Simulation summary

Crystal; Symmetry; Case; Functional; Remark; ¹⁷⁷Hf isotropic hyperfine parameter a_iso [MHz]; Axial part (A∥ − A_iso)/2 of the ¹⁷⁷Hf hyperfine tensor [MHz]
monoclinic HfO2; P21/c; Mg on Hf's site next to N on O's site, charge +2, spin 1/2, on the O site with 3 Hf at a mean 2.08 Å, about C1 symmetry, nucleus: Hf with 7 O at 2.07 to 2.26 Å, 3.31 Å from the atom with the most spin; HSE06; the isotropic part lacks core polarization; 21.4; 2.45
ordered Hf0.5Zr0.5O2; Pc; Cu substituting for Hf (Cu_Hf), polar orthorhombic phase, Hf and Zr in alternate (001) planes, charge -2, spin 1/2, about C1 symmetry, nucleus: Hf with 7 O at 2.04 to 2.30 Å, 3.65 Å from the atom with the most spin; PBEsol on HSE06 geometries; "hardly checked against measurements for such a metal; the isotropic part lacks core polarization"; 4.50; 0.88